Ge₈H₂₄N₆NiO₄ (P1̄); rVV10; lowest optical phonon at the zone centre (negative if imaginary) 32.54 cm⁻¹
PtMn₇ (P6̄m2); PBEsol; lowest optical phonon at the zone centre (negative if imaginary) 110.9 cm⁻¹
ZrRuFeSn (F-43m); PBEsol; lowest optical phonon at the zone centre (negative if imaginary) 195.6 cm⁻¹
HfNb₂WC₄ (R3m); PET-OMAD-S (machine-learned potential); lowest optical phonon at the zone centre (negative if imaginary) 79.71 cm⁻¹
HfAgZn2 (Fm-3m); PET-OMat-S (machine-learned potential); lowest optical phonon at the zone centre (negative if imaginary) 106.4 cm⁻¹
Y₂Ga₂Ti₂N (I4/mmm); PET-MAD-S 1.6 (machine-learned potential); lowest optical phonon at the zone centre (negative if imaginary) -258.0 cm⁻¹
InFeIr₂ (Fm3̄m); PET-OMat-S (machine-learned potential); lowest optical phonon at the zone centre (negative if imaginary) 120.3 cm⁻¹
LuIrAl (P6̄2m), -1.2% (0001) biaxial strain; PET-OMAD-S (machine-learned potential); lowest optical phonon at the zone centre (negative if imaginary) 77.79 cm⁻¹
Ag8InSn2 (C2/m); PBEsol; lowest optical phonon at the zone centre (negative if imaginary) 55.28 cm⁻¹
Cs₂TlBr₃ (Immm); PET-OMat-S (machine-learned potential); lowest optical phonon at the zone centre (negative if imaginary) -31.16 cm⁻¹
B2 WMo, +1% (001) biaxial strain; optB88-vdW; lowest optical phonon at the zone centre (negative if imaginary) 165.4 cm⁻¹
Ca₂HgO₃ (P3̄m1); PBEsol; lowest optical phonon at the zone centre (negative if imaginary) 77.77 cm⁻¹; mean electronic relative permittivity 5.338; long-wavelength refractive index (mean over directions) 2.310
FrKAlAgCl6 (F-43m); PET-MAD-S 1.6 (machine-learned potential); lowest optical phonon at the zone centre (negative if imaginary) 29.99 cm⁻¹
MoIr₅Si₄ (P4/mmm); MACE-MPA-0 (machine-learned potential); lowest optical phonon at the zone centre (negative if imaginary) -55.69 cm⁻¹
FeSeO4 (Cmcm); CHGNet 0.3.0 (machine-learned potential) (remark: not the ground state; doubtful: it relaxed to a cell whose proportions differ from the given one's by over 8%); lowest optical phonon at the zone centre (negative if imaginary) 97.80 cm⁻¹
LuPo (P6₃/mmc); HISS; lowest optical phonon at the zone centre (negative if imaginary) 71.79 cm⁻¹